DFT results

When RbHgBiBr₃Cl₃ in #1 is calculated with LAK (remark: doubtful: it includes the strain energy of another functional's geometry), the mixing enthalpy with respect to P312 RbHgBiBr₆ and P312 RbHgBiCl₆ is -7.117 meV atom⁻¹.